Simulation summary

Within WC, In2GaAlN4 (space group #156) (remark: doubtful: it includes the strain energy of another functional's geometry) is found to have a ΔHf of -0.43 eV atom⁻¹.
SnSi6C7 (space group #160) was studied in DFT-PBEsol, where its ΔHf equals -0.04 eV atom⁻¹.
Within DFT-PBEsol, BaHf3O6 (space group #123) (remark: doubtful: it includes the strain energy of another functional's geometry) is found to have a ΔHf of -2.77 eV atom⁻¹.
Within r2SCAN+D4, Mg3Na2P2S (space group #123) (remark: doubtful: it includes the strain energy of another functional's geometry) is found to have a ΔHf of -0.72 eV atom⁻¹.